[r2SCAN+D3(BJ)] orthorhombic MgCl2 (magnesium chloride) (Pmma), nanosheet, N = 2 layers: hole mass (harmonic mean over directions) = 1.100 m_e